formula  space group  method  N(E) within ~0.2 eV of E$_{F}$ [states/eV per atom]
CoP  Pnma  DFT (PBE)  0.518
trigonal ruthenium cobalt platinum silicide RuCoPtSi$_{6}$  P3m1  DFT (PBE)  0.361